* hydrogen-terminated Si(001) 2×1 surface, band of the bend of SiH bonded to three Si (4 modes per cell) at the reacting site after the step H* + H* → H2(g) (with one atom from each of two neighbouring top atoms that aren't dimerised (SiH-H and SiH-H); each site atom also has an outer H), 2.4 nm² cell: r2SCAN+rVV10 (remark: the product may have lower forms) lowest harmonic frequency in the band 599 cm⁻¹, max. harmonic freq. in the band 633 cm⁻¹
* a-Si3N4 (F: 4.3 nm⁻², NH: 4.3 nm⁻²), reaction Mo(CO)6 → Mo(CO)5* + CO, 1.16 nm² cell: rev-vdW-DF2//r2SCAN+rVV10 (remark: r2SCAN+rVV10 missed its lab check on barriers; its edge-sharing tetrahedra may be unusually reactive; one patch of a glass that a learned potential made; the slab has a lower form) activation barrier from the adsorbed state 1.38 eV, apparent barrier (transition state vs. separated reactants) 0.89 eV
* the reaction CH2CHCH* → C2H2* + CH2* on Si-terminated CoSi2(111): RPBE//rev-vdW-DF2 forward barrier Ea,fwd, referenced to the adsorbed reactant 1.00 eV
* interstitial La in amorphous Si2N2O, charge +1, mean over cells' lowest sites: DFT (r2SCAN) (remark: this method missed its lab check; a learned potential made the glass; the guest binds to a flaw of the glass in some cells) separation of the lanthanum atom from its closest neighbor 2.18 Å
* rutile cell of 8 TiO2 formula units with substitution of 1 Al for Ti and 1 F for O, lowest arrangement found, (001) film at 0% biaxial strain, space group Cm: DFT-PBEsol (remark: not checked against measurements) strain energy relative to the unstrained cell 0.0 meV per formula unit, average in-plane stress σ_avg (> 0 for tension) 0.0 GPa
* hexagonal ruthenium (Ru) (P6_3/mmc), Sn impurity on the (0001) surface, unreconstructed, with the A step (close-packed, with a square microfacet), on the vicinal (01-19) surface with terraces 10.5 Å wide on average, between A and B steps in turn, one Sn per 8.1 Å of step, with Sn in place of a step-edge Ru atom: DFT-PBEsol height relative to the unrelaxed step edge 0.23 Å, lateral position relative to the bulk-terminated step edge (lower-terrace side positive) 0.05 Å, shortest tin-ruthenium distance 2.77 Å
* three-coordinated Si defect (2 × Si, 1 × O neighbors) near the interface of Si(001) with HfO2, 0.5 Å into the Si from interface 1, the upper (001) face of Si against HfO2: hybrid DFT (HSE06) (remark: one site in one model) net magnetic moment (spin only) in charge state -1 0.00 μB, nearest-neighbor distance of the Si atom, to O, charge state -1 1.743 Å, intrinsic atomic orbital (IAO) partial charge of Si in charge state -1 0.19 e
* cubic zinc-blende AlN with 8.33% of the cations substituted by B and 8.33% by Lu, stress-free, one quasi-random Al40B4Lu4N48 cell: DFT-PBEsol (remark: not checked against measurements) cell parameter a 4.375 Å
* one tantalum atom on an unsupported, defect-free monolayer of InSe: HSE06+rVV10 on r2SCAN+rVV10 geometries (remark: the same calculation in r2SCAN+rVV10 missed its lab check; the atom pulls one of the sheet's from its place) penetration transition-state energy vs. free atom -3.42 eV
* the gas-phase dissociative ionization e⁻ + SiMe4 → SiMe3⁺ + CH3 + 2 e⁻: r2SCAN-D4//ωB97X-D3(BJ) (remark: not checked against measurements) thermochemical threshold at 0 K 9.92 eV
* aluminum (100) surface, bare before adsorption, with 9.4 × 10¹⁴ Cl atoms/cm² adsorbed, reaction HCl(g) → Cl(surface) + 1/2 H2(g), 1.27 nm² cell: rev-vdW-DF2//r2SCAN+rVV10 (remark: r2SCAN+rVV10 missed its lab check; a rebuilt layer, which a real surface needn't reach) mean reaction energy between zero coverage and this coverage -1.36 eV
* the gas-phase ligand exchange SiBr4 + Al(CH3)2Cl → SiBr3Cl + Al(CH3)2Br: PBE0-D3(BJ)//ωB97X-D3(BJ) (remark: not checked against measurements) H(products) − H(reactants) at 298 K -4.4 kJ mol⁻¹
* Hf silicate Hf-O scission by HF2⁻ (Hf(OH)3-OSi(OH)3 cluster, aqueous phase), 3 further explicit waters, etchant at 1 mol/L, a path on which the metal first binds the new group: LC-ωPBE-D3(BJ)/SMD//B3LYP-D4 (remark: this method missed its lab check; includes the metal's uptake of water; the metal may hold too few waters; forms with a further bridge, which can be much lower, were left out) free energy of the pre-reaction complex with respect to the isolated reactants at 25 °C -55.5 kJ mol⁻¹, Gibbs free energy change at 25 °C from the separated reactants to transition state 1 (Hf-F bond-forming step) -20.2 kJ mol⁻¹, G_rel of the 1st intermediate (intact bond, new metal-bound group other than H2O, T = 25 °C, referenced to separated reactants) -96.1 kJ mol⁻¹, Gibbs free energy of TS2 (Hf–F bond formation) relative to the separated reactants at 25 °C -38.2 kJ mol⁻¹, relative free energy of the bond-intact second intermediate bearing a new non-aqua ligand on the metal (25 °C, sum of isolated reactants set to zero) -112.0 kJ mol⁻¹, free energy at 25 °C of the third activated complex (2 hydrogen transfers) with the separated reactants taken as zero -76.1 kJ mol⁻¹
* amorphous hydrogenated carbon (a-C:H) containing 36 at.% hydrogen (C96H54 model), reaction C=C + H2O → C(OH)-CH of one molecule with one C=C bond, lowest found in a search over such bonds: r2SCAN+rVV10 (remark: this method missed its lab check on reaction energies; the glass is a bond-switching model) E(product) − E(empty glass) − E(free molecule) -0.93 eV
* reaction Ir(acac)2* → Ir(CH3C(O)CHC(CH2)O)(acac)* + H* on Al/Ir-terminated IrAl(110), acac: acetylacetonate: RPBE//rev-vdW-DF2 (remark: this method puts whole depositions too far uphill) reaction energy with each species adsorbed separately -1.01 eV
* orthorhombic Ru2Si (Pnma): RPBE + Boltzmann transport (remark: the same calculation in r2SCAN missed its lab check; the mean free path is too short for Boltzmann transport to be reliable) ρph along the a axis at 295 K 60.3 μΩ cm, phonon-limited electrical resistivity along b at 295 K 28.7 μΩ cm, c-axis phonon-limited resistivity at 295 K 51.0 μΩ cm, directionally averaged electron-phonon resistivity at 295 K 42.2 μΩ cm
* the reaction MoO2(NH)Br2* → MoO2Br2* + NH* on Mo/N-terminated β-Mo2N(001): harmonic transition-state theory on optB88-vdW//rev-vdW-DF2 (remark: the same calculation in rev-vdW-DF2 missed its lab check on barriers) log10(kf/s⁻¹) at 200 °C -0.2, log10(kf/s⁻¹) at 300 °C 2.2, log10(kf/s⁻¹) at 400 °C 3.8, lg(k_rev/s⁻¹) at 300 °C, site-normalised, unit coverages -8.9
* gaseous Al(tBu)Cl2, name: (tert-butyl)dichloroaluminium: ωB97X-D3(BJ) aluminum–carbon distance (centre to ligand) 1.944 Å, aluminum–chlorine distance (centre to ligand) 2.089 Å, C-Al-Cl bond angle (min.) 120 deg, largest C–Al–Cl bond angle 123 deg, Cl–Al–Cl angle 117 deg
* hydroxylated m-ZrO2(-111) at a bridging OH coverage of 4.5 nm⁻², surface Zr atom (bonded to 6 O, and to O of the adsorbate; 1.8 Å below the adsorbate-free surface's top heavy atom; one of 2 alike) beside reacted HCOOH (split into CHO2 (on Zr) and H (on O)), coverage 0.75 per nm²: HSE06 ΔSCF on r2SCAN+rVV10 geometries (remark: its lab check passed, but had no case like this; other products may be lower; less sure for a transition metal in a compound) zirconium 3d5/2 core-electron binding energy shift (ΔCEBE) from the same level in the substrate 0.14 eV
* the gas-phase dissociative ionization e⁻ + Sn(O)H → SnO + H⁺ + 2 e⁻: ωB97M-V//ωB97X-D3(BJ) (remark: not checked against measurements) thermochemical threshold at 0 K 14.29 eV
* cubic AuInLi2 (F-43m): DFT (r2SCAN) (remark: not checked against measurements) ballistic conductance per unit area across the (001) plane 0.770 ×10¹⁵ S/m², ballistic conductance per unit area across the (110) plane 0.749 ×10¹⁵ S/m², ballistic conductance per unit area across the (111) plane 0.765 ×10¹⁵ S/m², mean ballistic G/A, averaged over all planes 0.760 ×10¹⁵ S/m²
* the reaction AlH2F* → AlHF* + H* on Al-terminated γ-TiAl(110): harmonic transition-state theory on r2SCAN+rVV10//rev-vdW-DF2 (remark: the same calculation in rev-vdW-DF2 missed its lab check on barriers; a bond is so stretched that an adsorbate may be little more than its pieces; the slab's lower magnetic state isn't used) log10(kf/s⁻¹) at 200 °C 12.1, log10(kf/s⁻¹) at 300 °C 12.3, log10(kf/s⁻¹) at 400 °C 12.5
* polar orthorhombic ZrO2 (space group 29) with a cation-site Ce fraction of 9.38%, stress-free, one quasi-random Zr29Ce3O64 cell: hybrid DFT (HSE06) (remark: not checked against measurements) cell parameter a 5.296 Å, cell length b 5.094 Å, unit-cell edge c 5.123 Å
* indium arsenide (InAs), B_As center, charge -2, no free-carrier scattering, 1e20 defects/cm³: PBEsol (partly with r2SCAN force constants) + T-matrix and Boltzmann transport (remark: the same calculation in r2SCAN missed its lab check on dopants that give free carriers; the defect's scattering is probably a little low; the host's gap nearly or wholly closes in this functional) phononic thermal conductivity kph at 200 K 23.0 W/(m·K), phononic thermal conductivity kph at 400 K 11.2 W/(m·K), phononic thermal conductivity kph at 600 K 7.14 W/(m·K)